First-principles data

Compound; Symmetry; System; Theory; Remark; Result
Bi1 La3 N1 P1; P2₁/m, no. 11; -; vdW-DF-cx; -; density of states within about 0.4 eV of the Fermi level 0.160 states/eV per atom
Al1 N4 Nb1 W2; Pm, no. 6; -; HSE12; -; density of states within about 0.4 eV of the Fermi level 0.193 states/eV per atom
Ba2 Mo1 O6 Y1; Fm-3m, no. 225; point defect Sn_Mo, 1/4 substitution; PBEsol; -; density of states within about 0.4 eV of the Fermi level 0.279 states/eV per atom
Ir1 Ru7 Si8; Fmmm, no. 69; neutral point defect Ir_Si (next to 1 Ir, 7 Ru and 6 Si), 32-atom supercell; HSE06; doubtful; density of states within about 0.4 eV of the Fermi level 0.230 states/eV per atom
Ta2Ru3Co3; P-4m2; Zr substituting for Ta (next to 8 Co and 4 Ru), 1 in 8; LDA; -; density of states within about 0.4 eV of the Fermi level 1.168 states/eV per atom
Ir4 Ni1 Pt3 Rh6; P1, no. 1; -; PBEsol; -; "density of states within about 0.4 eV of the Fermi level 1.334 states/eV per atom; energy of mixing from Ir2Rh3Pt2 and Ir2Rh3Ni2 in the C2/m structure 2.309 meV/atom"
Au1 Cu2; P6₃/mmc, no. 194; -; HSE06; -; density of states within about 0.4 eV of the Fermi level 0.236 states/eV per atom
L12 TaCo₃; -; point defect Mg_Ta, 1/8 substitution; PBEsol; -; density of states within about 0.4 eV of the Fermi level 1.263 states/eV per atom
Al1 Ga4 Rh1; I4/mcm, no. 140; point defect Fe_Al, 25% Fe doping; MS2; -; "density of states within about 0.4 eV of the Fermi level 0.384 states/eV per atom; spin polarisation near the Fermi level -2.03 %; net spin moment of the cell 2.523 μB; largest spin moment on one atom 2.430 μB"
Ir1 Mg3 Zn8; Cm, no. 8; neutral point defect v_Zn (site 3 of 4), 36-atom supercell; r²SCAN; doubtful: a label or description may not fit the structure that was computed; density of states within about 0.4 eV of the Fermi level 0.232 states/eV per atom
Cr1 N6 Ti3 Zr2; P-1, no. 2; point defect Hf_Zr, 1/4 substitution; r²SCAN; -; "density of states within about 0.4 eV of the Fermi level 0.383 states/eV per atom; spin polarisation near the Fermi level -11.18 %; net spin moment of the cell 3.65 μB; largest spin moment on one atom 2.310 μB"
gray tin (Sn); -; point defect Cu_Sn, 1/32 substitution; r2SCAN+rVV10; -; density of states within about 0.4 eV of the Fermi level 0.264 states/eV per atom
Gd1 Ni1 P1; P6₃/mmc, no. 194; point defect Se_P, 1/12 substitution; PBEsol; -; "density of states within about 0.4 eV of the Fermi level 0.487 states/eV per atom; spin polarisation near the Fermi level 6.76 %; net spin moment of the cell 86.07 μB; largest spin moment on one atom 7.022 μB"
Rh1 Ru1 Ti1 Zn1; P4mm, no. 99; neutral point defect Zn_Ru, 32-atom supercell; r2SCAN+D3(BJ); -; density of states within about 0.4 eV of the Fermi level 0.396 states/eV per atom
L12 ZrAl3; Pm-3m; Ta substituting for Zr, 1 in 8; MS0; -; density of states within about 0.4 eV of the Fermi level 0.432 states/eV per atom
Ta4IrCo; P4/mcc; neutral Ta vacancy, 24-atom cell; PBEsol; -; density of states within about 0.4 eV of the Fermi level 0.924 states/eV per atom
Ir1 La2 Sn8; Cmmm, no. 65; point defect Bi_Sn (site 2 of 3), 1/24 substitution; r2SCAN+SOC; -; density of states within about 0.4 eV of the Fermi level 0.429 states/eV per atom
Be12 Pd1; I4/mmm, no. 139; point defect Cd_Pd, 1/4 substitution; PBEsol; -; density of states within about 0.4 eV of the Fermi level 0.202 states/eV per atom
NbWCl8; C2; -; SCAN+rVV10; -; density of states within about 0.4 eV of the Fermi level 0.352 states/eV per atom
Mg2 Rh2 Sr1; P4/mbm, no. 127; neutral point defect Sr_Mg, 30-atom supercell; LDA; -; density of states within about 0.4 eV of the Fermi level 0.463 states/eV per atom
Pd3Ni3Ag2Sn4; P2/m; neutral Pd vacancy (14-fold site), 24-atom cell; r2SCAN+SOC; -; density of states within about 0.4 eV of the Fermi level 0.384 states/eV per atom
Al3 Au4 Ca2 In1; P-4m2, no. 115; -; optB88-vdW; -; density of states within about 0.4 eV of the Fermi level 0.413 states/eV per atom
Hf1 Ir4 Ni4 Zr3; Cm, no. 8; -; r2SCAN+rVV10; -; "density of states within about 0.4 eV of the Fermi level 0.705 states/eV per atom; energy of mixing from HfIrNi and ZrIrNi in the Cmcm structure 0.502 meV/atom"
Zr8N3O2; C2/m; Hf substituting for Zr (next to 2 N and 2 O), 1 in 16; GAM; -; density of states within about 0.4 eV of the Fermi level 0.511 states/eV per atom